DFT results

aluminum substituting for scandium at the Σ3 (112)[11̄0] symmetric tilt grain boundary in L1_2 Al₃Sc, antisite atoms at a planar density of 1 per 1.64 nm² by DFT (r2SCAN) (remark: not checked against measurements) => energy of the solute at its most stable segregation site minus that on a substitutional site in bulk Al₃Sc -1.72 eV